First-principles data

Q: What does PW6B95-D3(BJ)//ωB97X-D3(BJ) give for the reactant complex (RC) for the ligand-exchange reaction HfH2Cl2 + AlH3 → HfH3Cl + AlH2Cl in the gas phase (2S+1 = 1) (remark: not checked against measurements)?
A: The H_rel (298 K, separated reactants as zero) is -179.1 kJ mol⁻¹.

Q: What does PBE0-D3(BJ)//ωB97X-D3(BJ) give for the reactant complex of the gas-phase abstraction WH2Cp2 + CF3 → WHCp2 + CHF3 (spin-1/2 state) (remark: not checked against measurements; strong spin-orbit coupling is left out)?
A: The H_rel (298 K, separated reactants as zero) is -26.4 kJ mol⁻¹.

Q: What does ωB97M-V//ωB97X-D3(BJ) give for the product complex of the gas-phase protolysis Ir(acac)(CO)2 + PH3 → Ir(PH2)(CO)2 + Hacac (singlet; Hacac: acetylacetone (enol), acac: acetylacetonate) (remark: not checked against measurements)?
A: The H_rel (298 K, separated reactants as zero) is 22.0 kJ mol⁻¹.

Q: What does r2SCAN-D4//ωB97X-D3(BJ) give for the reactant complex of the gas-phase abstraction Ru(CH2CHCH2)2(cod) + CH3 → Ru(cyclo[CH2CH2CHCHCH2CHCHCH])(CH2CHCH2)2 + CH4 (doublet; cod: 1,5-cyclooctadiene) (remark: not checked against measurements)?
A: The H_rel (298 K, separated reactants as zero) is -3.0 kJ mol⁻¹.

Q: What does PBE0-D3(BJ)//ωB97X-D3(BJ) give for the reactant complex of the gas-phase protolysis Si(OCH3)2(OH)2 + H2O → Si(OCH3)(OH)3 + CH3OH (singlet) (remark: not checked against measurements)?
A: The H_rel (298 K, separated reactants as zero) is -32.2 kJ mol⁻¹.

Task: estimate the PW6B95-D3(BJ)//ωB97X-D3(BJ) result for the reactant complex of the gas-phase ligand exchange PtH(CH3)(cod) + BH3 → PtH2(cod) + BH2CH3 (singlet; cod: 1,5-cyclooctadiene) (remark: not checked against measurements).
Answer: H_rel (298 K, separated reactants as zero) -118.9 kJ mol⁻¹

Q: What does r2SCAN-D4//ωB97X-D3(BJ) give for the reactant complex (RC) for the ligand-exchange reaction PtHCl(CO)2 + BH3 → PtH2(CO)2 + BH2Cl in the gas phase (2S+1 = 1) (remark: not checked against measurements)?
A: The H_rel (298 K, separated reactants as zero) is -46.7 kJ mol⁻¹.

Task: estimate the PW6B95-D3(BJ)//ωB97X-D3(BJ) result for the reactant adduct in the vapor-phase protolysis step Al(CH3)2Cl + CH3CH2OH → Al(CH3CH2O)(CH3)2 + HCl (2S+1 = 1) (remark: not checked against measurements).
Answer: H_rel (298 K, separated reactants as zero) -97.1 kJ mol⁻¹

Task: estimate the r2SCAN-D4//ωB97X-D3(BJ) result for the product complex of the gas-phase ligand exchange TaH3(CH3O)2 + SiH4 → TaH4(CH3O) + SiH3OCH3 (singlet) (remark: not checked against measurements).
Answer: H_rel (298 K, separated reactants as zero) 42.9 kJ mol⁻¹

Q: What does ωB97M-V//ωB97X-D3(BJ) give for the reactant complex of the gas-phase ligand exchange Mo((CH3)3CN)2Cl2 + BH3 → MoH((CH3)3CN)2Cl + BH2Cl (2S+1 = 1) (remark: not checked against measurements)?
A: The H_rel (298 K, separated reactants as zero) is -123.9 kJ mol⁻¹.

Task: estimate the ωB97M-V//ωB97X-D3(BJ) result for the reactant complex of the gas-phase reaction CoCp2 + Si(OH)3(Si(OH)3) → Co(Si(OH)3)Cp + Si(OH)3(cyclo[CHCHCHCHCH]) (doublet; second reactant: a molecular model of an oxygen vacancy, which is an Si-Si bond; surface modeled: silica) (remark: not checked against measurements).
Answer: H_rel (298 K, separated reactants as zero) -27.0 kJ mol⁻¹

Task: estimate the ωB97M-V//ωB97X-D3(BJ) result for an intermediate of the gas-phase ligand exchange Sc(Me-amd)Cp2 + SiH3N(CH3)2 → Sc(N(CH3)2)Cp2 + SiH3N(C(CH3)(NCH3))(CH3) (singlet, with both the old and the new bonds; Me-amd: N,N'-dimethylacetamidinate) (remark: not checked against measurements).
Answer: H_rel (298 K, separated reactants as zero) 20.0 kJ mol⁻¹

Q: What does r2SCAN-D4//ωB97X-D3(BJ) give for the product complex of the gas-phase ligand exchange Ti(N(CH3)2)4 + AlI3 → Ti(N(CH3)2)3I + Al(N(CH3)2)I2 (2S+1 = 1) (remark: not checked against measurements)?
A: The H_rel (298 K, separated reactants as zero) is -201.5 kJ mol⁻¹.

Q: What does r2SCAN-D4//ωB97X-D3(BJ) give for the reactant complex of the gas-phase protolysis Pt(CH3)2Cp(OH) + H2O → Pt(CH3)Cp(OH)2 + CH4 (2S+1 = 1) (remark: not checked against measurements)?
A: The H_rel (298 K, separated reactants as zero) is -44.9 kJ mol⁻¹.

Task: estimate the ωB97M-V//ωB97X-D3(BJ) result for the reactant adduct in the vapor-phase protolysis step BCl2NH2 + NH3 → BCl(NH2)2 + HCl (2S+1 = 1) (remark: not checked against measurements).
Answer: H_rel (298 K, separated reactants as zero) -35.6 kJ mol⁻¹

Q: What does PW6B95-D3(BJ)//ωB97X-D3(BJ) give for the reactant complex of the gas-phase ligand exchange MoCp2Cl2 + BH3 → MoHCp2Cl + BH2Cl (2S+1 = 1) (remark: not checked against measurements)?
A: The H_rel (298 K, separated reactants as zero) is -85.2 kJ mol⁻¹.

Q: What does ωB97M-V//ωB97X-D3(BJ) give for the reactant complex (RC) for the ligand-exchange reaction Mo(CH3)3Cl2 + Al(CH3)3 → Mo(CH3)4Cl + Al(CH3)2Cl in the gas phase (spin-1/2 state) (remark: not checked against measurements)?
A: The H_rel (298 K, separated reactants as zero) is -43.4 kJ mol⁻¹.

Task: estimate the ωB97M-V//ωB97X-D3(BJ) result for the reactant adduct in the vapor-phase protolysis step Ta(CH3O)5 + HCl → Ta(CH3O)4Cl + CH3OH (2S+1 = 1) (remark: not checked against measurements).
Answer: H_rel (298 K, separated reactants as zero) -27.7 kJ mol⁻¹

Task: estimate the PW6B95-D3(BJ)//ωB97X-D3(BJ) result for the reactant complex of the gas-phase oxidative addition RhH(CO)3 + N2H4 → RhH(NH2)2(CO)3 (singlet) (remark: not checked against measurements).
Answer: H_rel (298 K, separated reactants as zero) -37.3 kJ mol⁻¹

Task: estimate the ωB97M-V//ωB97X-D3(BJ) result for the reactant complex of the gas-phase abstraction Rh(EtCp)(CO)2 + CH3 → Rh(cyclo[C(CHCH3)CHCHCHCH])(CO)2 + CH4 (spin-1/2 state) (remark: not checked against measurements).
Answer: H_rel (298 K, separated reactants as zero) -4.2 kJ mol⁻¹

Q: What does PW6B95-D3(BJ)//ωB97X-D3(BJ) give for the reactant complex (RC) for the ligand-exchange reaction TiH3Cl + SiH4 → TiH4 + SiH3Cl in the gas phase (2S+1 = 1) (remark: not checked against measurements)?
A: The H_rel (298 K, separated reactants as zero) is -38.6 kJ mol⁻¹.

Q: What does PBE0-D3(BJ)//ωB97X-D3(BJ) give for the product complex of the gas-phase reaction Al(CH3CH(CH3)O)(CH3)2 + Si(OH)3(Si(OH)3) → Al(CH3CH(CH3)O)(Si(OH)3)(CH3) + Si(OH)3(CH3) (singlet; second reactant: a molecular model of an oxygen vacancy, which is an Si-Si bond; surface modeled: silica) (remark: not checked against measurements)?
A: The H_rel (298 K, separated reactants as zero) is -146.6 kJ mol⁻¹.

Q: What does PW6B95-D3(BJ)//ωB97X-D3(BJ) give for the reactant complex of the gas-phase abstraction Ta(CH3O)5 + NH2 → Ta(CH3O)4(HCHO) + NH3 (doublet) (remark: not checked against measurements)?
A: The H_rel (298 K, separated reactants as zero) is -57.9 kJ mol⁻¹.

Q: What does ωB97M-V//ωB97X-D3(BJ) give for the reactant complex of the gas-phase protolysis Zr(CH3O)3Cl + CH3OH → Zr(CH3O)4 + HCl (singlet) (remark: not checked against measurements)?
A: The H_rel (298 K, separated reactants as zero) is -56.4 kJ mol⁻¹.